First-principles data

compound; system; method; remark; result
the intermediate in the aqueous cleavage of the Si-C bond of Si(OH)3-CH2SiH3 (a cluster model of SiC or SiCO) by water; "3 further explicit waters, in pure water, associative path; at this point: adduct"; B3LYP-D4/C-PCM; -; distance between the central Si and the leaving C 1.894 Å
first transition state in the aqueous cleavage of the Si-C bond of Si(OH)3-CH2SiH3 (a cluster model of SiC or SiCO) by HF; "1 further explicit water, etchant at 1 mol/L, dissociative path; at this point: Si-C breaks and 2 H transfers"; B3LYP-D4/C-PCM; -; "distance between the central Si and the leaving C 1.962 Å; imag. freq. (abs. value) 145 cm-1"
gaseous SiPh(OMe)2⁺; singlet, cation of: dimethoxo(phenyl)silicon; ωB97X-D3(BJ); -; "r(Si-C) (center to ligand) 1.789 Å; r(Si-O) (center to ligand) 1.569 Å; C-Si-O bond angle 118 degrees; bond angle ∠(O–Si–O) 123 degrees"
third transition state in the aqueous cleavage of the Si-C bond of Si(OH)3-C(SiH3)3 (a cluster model of SiC or SiCO) by HF; "3 further explicit waters, etchant at 1 mol/L, associative path; at this point: 3 H transfers"; B3LYP-D4/C-PCM; -; "distance between the central Si and the leaving C 4.888 Å; imag. freq. (abs. value) 114 cm-1"
gaseous SiMe(OEt)⁻; doublet, anion of: ethoxo(methyl)silicon; ωB97X-D3(BJ); "more diffuse functions might bind the anion more; the ion is at best metastable"; "r(Si-C) (center to ligand) 1.942 Å; Si–O interatomic distance 1.752 Å; C-Si-O bond angle 94 degrees"
gaseous SiPhCl3; -; PBE0-D3(BJ); -; "coordination bond length Si-C, central atom to ligand 1.843 Å; coordination bond length Si-Cl, central atom to ligand 2.040 Å; q(Si) of the central atom, IAO 1.14 e; Q_Bader of the central Si 2.92 e"
transition state of the gas-phase ligand exchange Si(CH3)3(N(CH3)2) + SiH2Cl2 → SiCl(CH3)2(N(CH3)2) + SiH2ClCH3; singlet reaction channel; ωB97X-D3(BJ); -; "distance between the Si and C atoms of the bond being made 1.92 Å; BO_Mayer(Si–C) of the forming bond 1.00"
product complex of the gas-phase reaction CoCp2 + SiH(NH2)3 → CoHCp + Si(NH2)3(cyclo[CHCHCHCHCH]); "doublet; second reactant: a molecular model of a hydride on nitride; surface modeled: silicon nitride"; ωB97X-D3(BJ); -; "distance between the Si and C atoms that become bonded in the reaction 1.89 Å; Mayer bond index of the Si-C bond that the reaction creates 0.96"
intermediate in the aqueous oxidation of the Si-C bond of Si(OH)3-CH2SiH3 (a cluster model of SiC or SiCO) by peracetic acid; "3 further explicit waters, etchant at 1 mol/L, multistep oxidation; at this point: adduct"; B3LYP-D4/C-PCM; -; distance between the central Si and the leaving C 1.869 Å
first transition state in the aqueous cleavage of the Si-C bond of SiF3-CH3 (a cluster model of a low-k organosilicate) by H3PO4; "3 further explicit waters, etchant at 1 mol/L, associative path; at this point: Si-O forms"; B3LYP-D4/C-PCM; -; "distance between the central Si and the leaving C 1.839 Å; imag. freq. (abs. value) 136 cm-1; internuclear distance of the nascent Si–O bond 2.221 Å; ∠(forming bond, bond to LG) 84 degrees"
second transition state in the aqueous cleavage of the Si-C bond of Si(OSiH3)2(OH)-CH3 (a cluster model of a low-k organosilicate) by OH⁻; "3 further explicit waters, etchant at 1 mol/L, associative path; at this point: Si-C breaks and H transfer"; B3LYP-D4/C-PCM; -; "distance between the central Si and the leaving C 2.642 Å; imag. freq. (abs. value) 604 cm-1"
second intermediate in the aqueous cleavage of the Si-C bond of Si(CH2SiH3)(OH)2-CH2SiH3 (a cluster model of SiC or SiCO) by HF; "3 further explicit waters, etchant at 1 mol/L, dissociative path; at this point: with the bond broken and nothing in its place"; B3LYP-D4/C-PCM; -; distance between the central Si and the leaving C 3.764 Å
gas-phase In(CH3)3 + SiH2Cl2 ligand-exchange product complex before dissociation into In(CH3)2Cl and SiH2ClCH3; singlet state; ωB97X-D3(BJ); -; "distance between the Si and C atoms that become bonded in the reaction 1.85 Å; Mayer bond index of the Si-C bond that the reaction creates 1.15"
first transition state in the aqueous cleavage of the Si-C bond of Si(OH)3-CH2SiH3 (a cluster model of SiC or SiCO) by OH⁻; "2 further explicit waters, etchant at 1 mol/L, associative path; at this point: Si-O forms"; B3LYP-D4/C-PCM; -; "distance between the central Si and the leaving C 1.871 Å; imag. freq. (abs. value) 180 cm-1; internuclear distance of the nascent Si–O bond 2.353 Å; ∠(forming bond, bond to LG) 84 degrees"
first intermediate in the aqueous cleavage of the Si-C bond of SiF3-CH3 (a cluster model of a low-k organosilicate) by OH⁻; "4 further explicit waters, etchant at 1 mol/L, associative path; at this point: adduct"; B3LYP-D4/C-PCM; -; "distance between the central Si and the leaving C 1.866 Å; new Si–O bond length 1.687 Å; angle between the newly formed bond and the leaving-group bond 124 degrees"
bimolecular metathesis of gaseous Si(CH3)3(N(CH3)2) and Zn(C2H5)2 to gaseous Si(CH2CH3)(CH3)2(N(CH3)2) and Zn(C2H5)(CH3); -; ωB97X-D3(BJ); -; "d(Si-C) for the reacting bond of reactant 1 1.87 Å; Mayer bond order of the reacting Si-C bond in the first reactant 1.13; net charge on the Si atom in reactant 1 by Hirshfeld partitioning 0.41 e; bond distance d(Zn–C) (reactant 2, reacting bond) 1.96 Å; second-reactant Mayer bond order for the Zn–C bond that undergoes reaction 0.97; Hirshfeld charge of the zinc atom in the second reactant 0.48 e"